At the PBEsol at r2SCAN's lattice level, N on O's site next to N on O's site in hexagonal La2O3 in P-3m1 (charge +2, at a 6-fold site of O and a 4-fold site of O, Cs symmetry) shows a bond length N-N (at the defect) of 1.259 Å.

At the r²SCAN level, a N self-interstitial adjacent to Ga at the Al position (N_{i}–Ga_{Al}) in wurtzite aluminum nitride in #186 (charge +1, Cs symmetry) shows a bond length N-N (at the defect) of 1.270 Å and a net spin moment of 2 μB.

According to RPBE at r2SCAN's lattice, a N antisite on the O site adjacent to B at the Si position (NO–BSi) in sinoite (disilicon dinitride oxide) (charge +2, C1 symmetry) (remark: the ground state's spin is unsure) has a bond length N-N (at the defect) of 1.296 Å and a bond length B-N (the shortest at the defect) of 1.389 Å.